At the DFT (PBEsol) level, NiPtFeMn (Pmmm) (remark: not the ground state) shows a magnetization M of 1.37 Bohr magnetons per atom.
At the LDA+U level, Sr2Co2O5 (P4/mmm) (spins ferromagnetic) shows a magnetization M of 0.66 Bohr magnetons per atom.
According to PBE+U, FeGe2V2O8 (P2_1/c) has a magnetization M of 0.00 Bohr magnetons per atom.
At the WC level, Pd2Co5Ni (P3m1) shows a magnetization M of 1.15 Bohr magnetons per atom.